Computed values

CdI2-type titanium ditelluride, Co replacing Ti (Co_{Ti}), 1 in 9; MACE-MPA-0 (machine-learned potential) (remark: doubtful: it includes the strain energy of another functional's geometry); substitution energy 2.3 eV
Mo2SSeTe2, Cl substituting for Se in a sheet, 1 in 6; hybrid DFT (HSE06) (remark: doubtful: it includes the strain energy of another functional's geometry); substitution energy 1.2 eV
Ni1 Pt2 Y3 in No. 11, Ca replacing Y (Ca_{Y}) (next to 1 Ni and 6 Pt), 1 in 12; r²SCAN+SOC (remark: doubtful: it includes the strain energy of another functional's geometry); substitution energy 0.8 eV
Fe3Co4Ni5 in P2/m, Pt substituting for Ni (site 1 of 3), 1 in 10; DFT (LDA) (remark: doubtful: it includes the strain energy of another functional's geometry); substitution energy 0.0 eV
Hf2NiCu3Al2 in P3m1, W substituting for Hf (14-fold site), 1 in 8; vdW-DF3-opt2; substitution energy 2.2 eV
Ge4 Si3 in No. 8, Al replacing Ge (Al_{Ge}) (site 6 of 8), 1 in 24; hybrid DFT (HSE06) (remark: doubtful: it includes the strain energy of another functional's geometry); substitution energy 0.7 eV
SC16 gallium arsenide in No. 205, Sc replacing Ga (Sc_{Ga}), 1 in 16; DFT-PBEsol; substitution energy -1.1 eV
Sc4C3 in I-43d, As substituting for Sc, 1 in 16; DFT (r2SCAN); substitution energy 2.7 eV
B1 Br5 Sc2 Y2 in No. 12, Se replacing Br (Se_{Br}) (next to 3 Sc and 1 Y), 1 in 15; rMS-RPBEl (remark: doubtful: it includes the strain energy of another functional's geometry); substitution energy -0.4 eV
Ta3V2C5 in C2/m, P substituting for C (next to 3 Ta and 3 V), 1 in 15; PET-OMat-S (machine-learned potential); substitution energy 0.8 eV
1T-titanium disulfide, Bi replacing S (Bi_{S}), 1 in 18; r²SCAN+SOC (remark: doubtful: it includes the strain energy of another functional's geometry); substitution energy 2.2 eV
Cr2 V1 W1 in No. 123, Zr replacing W (Zr_{W}), 1 in 8; r²SCAN+SOC; substitution energy 1.3 eV